orthorhombic SnHgSeTe (Amm2) by rVV10 => minimum optical phonon frequency ω_min at the Γ point (imaginary modes negative) 25.27 cm^-1
orthorhombic Hg2CdS2Se (Cmc21) by Stillinger-Weber (force field) => minimum optical phonon frequency ω_min at the Γ point (imaginary modes negative) 59.59 cm^-1
MgCdZn2Se4 (I-4m2) by MACE-MPA-0 (machine-learned potential) => minimum optical phonon frequency ω_min at the Γ point (imaginary modes negative) -50.65 cm^-1
tetragonal Mg4Sb2N (I4/mmm) by GGA-PBEsol => minimum optical phonon frequency ω_min at the Γ point (imaginary modes negative) 74.25 cm^-1